- MnFe [P-3m1]: RPA@PBEsol (remark: doubtful: it includes the strain energy of another functional's geometry) ΔE_mix vs. P6/mmm Fe and P6/mmm Mn -4.424 meV per atom